Calculated properties

Task: estimate the r²SCAN+rVV10 result for one Ru atom on free-standing graphene with a four-atom hole (one C and its three neighbours) (where it lands, in a periodic sheet of 68 atoms).
Answer: work function on the adatom side of the sheet 4.65 eV

Task: estimate the rev-vdW-DF2 result for NH2-covered Si-terminated tetragonal WSi2(112) (supercell area of 1.24 nm²) (remark: the surface itself rearranges).
Answer: Φ at 4.8 adsorbates per nm² 3.34 eV, mean atoms-in-molecules (Bader) net charge per adsorbate at 4.8 per square nanometre -0.75 e, Φ at 6.4 adsorbates per nm² 3.06 eV, mean atoms-in-molecules (Bader) net charge per adsorbate at 6.4 per square nanometre -0.75 e, Φ at 7.2 adsorbates per nm² 2.94 eV and mean atoms-in-molecules (Bader) net charge per adsorbate at 7.2 per square nanometre -0.76 e

Q: What does r²SCAN+rVV10 give for pseudomorphic Au on Ir(111) (1 monolayer)?
A: The Φ is 5.46 eV, the minimum first-layer–substrate Ir distance is 2.92 Å, the first-layer Bader charge per atom is -0.05 e, the layer-resolved Hirshfeld spin moment per atom of the top layer, absolute value is 0.00 μ_B and the εd − EF (top layer) is -4.02 eV.

Task: estimate the rev-vdW-DF2 result for a surface-bound OH layer on (010)-oriented ScSi with scandium–silicon termination (unit cell with c < a < b) (supercell area of 1.16 nm²).
Answer: Φ at 0.9 adsorbates per nm² 3.04 eV, mean atoms-in-molecules (Bader) net charge per adsorbate at 0.9 per square nanometre -0.75 e, Φ at 3.4 adsorbates per nm² 3.28 eV and mean atoms-in-molecules (Bader) net charge per adsorbate at 3.4 per square nanometre -0.74 e

Task: estimate the r²SCAN+rVV10 result for pseudomorphic Ag on W(100) (2 monolayers) (remark: the slab's magnetism may be an artefact).
Answer: Φ 4.11 eV, minimum first-layer–substrate W distance 2.90 Å, first-layer Bader charge per atom -0.24 e, layer-resolved Hirshfeld spin moment per atom of the top layer, absolute value 0.00 μ_B and εd − EF (top layer) -4.28 eV

Q: What does rev-vdW-DF2//r²SCAN+rVV10 give for a rearranged form of bare C54-TiSi2(001), after adsorbing 15.3 H per nm² (1.57 nm² supercell) (remark: a rebuilt layer, which a real surface needn't reach)?
A: The Φ is 4.38 eV and the Φ(modified) − Φ(unmodified) is -0.21 eV.

Q: What does r²SCAN+rVV10 give for pseudomorphic Os/TiN(100) with a clean substrate surface (2 ML thick)?
A: The Φ is 5.23 eV, the minimum first-layer–substrate N distance is 2.04 Å, the first-layer Bader charge per atom is -0.05 e, the layer-resolved Hirshfeld spin moment per atom of the top layer, absolute value is 0.85 μ_B and the εd − EF (top layer) is -1.53 eV.

Q: What does r2SCAN give for a free-standing 1.17 nm diameter [100] nanowire of IrAl (Pm-3m) (24 atoms per repeat, as Al12Ir12) (remark: this method missed its lab check on elements' work functions)?
A: The work function Φ is 4.58 eV.